Si(100)-(2×1), with one H on each dimer atom, etch step (*Si)2SiCl2 + Cl2(g) → (*Si)SiCl3 + *SiCl (Cl2 breaking the Si-Si back bond; once the site has reacted with 1 HCl), 1.18 nm² cell
functional: rev-vdW-DF2//r2SCAN+rVV10
remark: not checked against measurements
reactant adsorption energy before reaction (negative means binding): -0.29 eV

anatase TiO2(001) hydroxylated to 4.7 terminal OH per nm², etch step *Ti + *OH + HCl(g) → *Ti-Cl + H2O(g) (HCl turning OH into H2O), A = 1.28 nm² per surface cell
functional: RPBE//r2SCAN+rVV10
remark: not checked against measurements
reactant adsorption energy before reaction (negative means binding): -0.21 eV
ΔE_rxn (separated reactants → separated products): 1.51 eV
reaction energy with products still adsorbed, relative to the separated reactants: 0.33 eV

(101) face of α-cristobalite (SiO2) bearing 4.9 single silanols (≡Si–OH) per square nanometre, reaction O-H* + SiH3Me → O-SiH2Me* + H2 (first ligand exchange), lateral cell size 1.63 nm²
functional: rev-vdW-DF2//r2SCAN+rVV10
remark: not checked against measurements
E_ads before reaction (negative = bound): -0.30 eV
ΔE_rxn (separated reactants → separated products): -0.89 eV
E(separated products) − E(separated reactants) at the best site found: -1.06 eV
relative energy of the adsorbed product state before desorption (separated reactants = 0): -0.94 eV
E_des of the gas-phase product: 0.05 eV

β-Si3N4(0001) with a mixed termination of 6.0 NH and 6.0 Cl per nm², etch step (*N)2(*NH)SiCl + HCl(g) → (*N)(*NH)SiCl2 + *NH (HCl breaking the Si-N back bond (to *N)), 1.50 nm² slab model
functional: RPBE//r2SCAN+rVV10
remark: not checked against measurements
E_ads of the reactant (negative if bound): 0.03 eV
energy change on forming the product from the separated reactants at the most favourable site identified: 1.39 eV

clean GaAs(001)-β2(2×4), reaction CCl4(g) → CCl3* + Cl* (dissociative adsorption; CCl3 goes to the As atom and Cl to the Ga atom) at a threefold atom at the trench's edge and the dimer atom that it bears (bare Ga and bare As), lateral cell area of 2.55 nm²
functional: rev-vdW-DF2//r2SCAN+rVV10
remark: not checked against measurements; a carrier lies partly on the slab's underside
reactant adsorption energy (negative if bound): -0.46 eV
energy change on going from the separated reactants to the product: -1.98 eV

hydroxylated α-Al2O3(0001), with 15.3 bridging OH per nm², reaction O-AlMe2* + N2O → O-AlMe(OMe)* + N2 (oxidant's insertion; following O-H* + AlMe3 → O-AlMe2* + CH4; the grafted Al is bonded to one O and one OH of the surface), 1.37 nm² cell
functional: r2SCAN+rVV10
remark: not checked against measurements
reactant adsorption energy (negative if bound): -0.35 eV
ΔE_rxn from the separated reactants to the separated products: -3.21 eV
energy of the separated products relative to the separated reactants, at the best site found: -3.45 eV
energy change from separated reactants to products still adsorbed on the surface: -3.39 eV
desorption energy of the gas-phase product: 0.19 eV

clean AlN(10-10), reaction SiH2Cl2(g) → SiH2Cl* + Cl* (dissociative adsorption; SiH2Cl goes to the N atom and Cl to the Al atom) at two bonded surface atoms (bare Al and bare N), 1.23 nm² cell
functional: r2SCAN+rVV10
remark: not checked against measurements
E_ads before reaction (negative = bound): -4.00 eV

clean AlSb (110) facet, reaction Si2H6(g) → SiH3* + SiH3* (dissociative adsorption; SiH3 goes to the Sb atom and SiH3 to the Al atom) at two bonded surface atoms (bare Al and bare Sb), lateral cell area of 1.61 nm²
functional: HSE06-D3(BJ)//r2SCAN+rVV10
remark: not checked against measurements
reactant adsorption energy (negative if bound): -0.92 eV
energy change on going from the separated reactants to the product: -1.17 eV

Cl-terminated m-HfO2(-111) (9.2 Cl nm⁻²), ligand transfer Cl* + SiI(CH3)3 → I* + SiCl(CH3)3, which hands I to a top Hf atom (originally bonded to 4 O and 3 Cl), A = 1.31 nm² per surface cell
functional: HSE06-D3(BJ)//r2SCAN+rVV10
remark: not checked against measurements; includes the strain of a crowded layer
reactant adsorption energy before reaction (negative means binding): -0.60 eV

hydroxylated rutile SnO2(110), with 4.7 terminal OH and 4.7 bridging OH per nm², reaction O-In(NMe2)2* + H2O → O-In(NMe2)(OH)* + HNMe2 (co-reactant's ligand exchange; following O-H* + In(NMe2)3 → O-In(NMe2)2* + HNMe2; the grafted In is bonded to one O and one OH of the surface), 1.29 nm² cell
functional: HSE06-D3(BJ)//r2SCAN+rVV10
remark: not checked against measurements; sensitive to the slab's thickness; the starting fragment isn't quite the equation's
reactant adsorption energy (negative if bound): -0.89 eV
ΔE_rxn from the separated reactants to the separated products: -0.19 eV
energy of the separated products relative to the separated reactants, at the best site found: -0.27 eV
energy change from separated reactants to products still adsorbed on the surface: -1.00 eV
desorption energy of the gas-phase product: 0.80 eV

bare monoclinic ZrO2(-111), ligand transfer O* + Htfac → O-H* + tfac* (tfac = trifluoroacetylacetonate), which hands tfac to a top Zr atom (originally bonded to 6 O), 1.33 nm² cell
functional: r2SCAN+rVV10
remark: not checked against measurements
reactant adsorption energy before reaction (negative means binding): -1.42 eV
energy change from the separated reactants to the product: -2.46 eV
reaction energy for the most stable surface form found, from separated reactants to product: -2.80 eV

LaF3(0001) slab, ligand transfer F* + Al(CH3)2(OCH3) → OCH3* + AlF(CH3)2, which hands OCH3 to a top La atom (originally bonded to 9 F), A = 1.33 nm² per surface cell
functional: r2SCAN+rVV10
remark: not checked against measurements
reactant adsorption energy before reaction (negative means binding): -2.30 eV